Simulation summary

Task: estimate the PBE+U result for ReMn₂O₆ (rhenium manganese oxide) (space group P4₂/mnm).
Answer: highest spin magnetic moment among all atomic sites 4.210 μB

Task: estimate the DFT (PBE) result for V₂FeNi₃Ga₂ intermetallic (space group Pn-3m).
Answer: highest spin magnetic moment among all atomic sites 1.530 μB